{"compound": "4H-SiC", "space_group": "P6_3mc", "system": "N_i–O_i, 4H polytype, charge +2, spin 1/2, about Cs symmetry, nucleus: C with 1 N at 1.43 Å, 1 O at 1.43 Å and 2 Si at 1.90 Å, 1.43 Å from the atom with the most spin", "method": "r2SCAN on HSE06 geometries", "remark": "in a test radical the isotropic part was over 25% off the all-electron value", "isotropic HFCC for ¹³C [MHz]": -6.64, "b(¹³C) (where A∥ = a + 2b) [MHz]": 12.5}
{"compound": "a single Mo adatom on one layer of pseudomorphic W on Mo(110)", "method": "RPBE", "remark": "not checked against measurements; the added element's arrangement is assumed", "lowest hopping diffusion barrier [eV]": 0.738}
{"compound": "the gas-phase reaction [MoEt4]2 → 2 MoEt4", "method": "PBE0-D3(BJ)", "remark": "not checked against measurements; a ground state's spin is unsure; the dimer is a loose pair", "dissociation enthalpy at 298 K [kJ/mol]": 25.2, "molar reaction entropy Δ_rS_m at 298 K and 1 bar [J/(mol K)]": 187}
{"compound": "the reaction Ir(EtCp)(cod)* + O* → Ir(cyclo[CCH2CH2CHCHCH2CH2CH])(EtCp)* + OH* on Ir(111)", "system": "cod: 1,5-cyclooctadiene", "method": "RPBE//rev-vdW-DF2", "remark": "a lower path, on which other bonds change too, may exist", "activation barrier with respect to the separately adsorbed reactants [eV]": 1.52}
{"compound": "H-elimination step cyclo[CCHCHCHCH]* → cyclo[CCCHCHCH]* + H* on a NiAl(110) slab with Al/Ni termination", "method": "harmonic transition-state theory on r2SCAN+rVV10//rev-vdW-DF2", "remark": "the same calculation in rev-vdW-DF2 missed its lab check on barriers", "log10 k_fwd (s⁻¹) at 200 °C": 6.7, "log10 k_fwd (s⁻¹) at 300 °C": 7.9, "log10 k_fwd (s⁻¹) at 400 °C": 8.7, "log10 kb (s⁻¹ per site, unit coverages) at 300 °C": 6.6}
{"compound": "Si(100)-(2×1), with one F on each dimer atom", "system": "etch step (*Si)2(*SiF)Si• + PF5(g) → (*Si)2(*SiF)SiF + PF4(g) (the dangling bond taking F from PF5), 1.18 nm² cell", "method": "HSE06-D3(BJ)//r2SCAN+rVV10 with a ωB97M-V cluster correction", "remark": "not checked against measurements; the path was followed in a higher electronic state", "pre-reaction adsorption energy, negative for a bound state [eV]": -0.28}
{"compound": "amorphous In-Ga-Zn-O (In:Ga:Zn = 5:1:6)", "system": "Zn atom (bonded to 4 O; 2.91 Å from the defect) at interstitial H (charge -1; as a hydroxyl; nearest metals Zn at 2.3 Å, In at 2.6 Å, In at 2.8 Å, Zn at 2.9 Å and In at 2.9 Å)", "method": "HSE06 on r2SCAN geometries", "remark": "such values missed their lab check; a learned potential made the glass; it may ionize in a larger cell; metals trap two of the electrons, and in HSE06 such forms are almost never as stable as charge +1", "⁶⁷Zn C_Q [MHz]": 18.6}
{"compound": "GaN (wurtzite), Zn content 8.33% and Si content 8.33% of cation sites", "system": "stress-free, one quasi-random Ga40Zn4Si4N48 cell", "method": "DFT-HSE06", "remark": "not checked against measurements", "lattice constant a [Å]": 3.171, "unit-cell edge c [Å]": 5.161}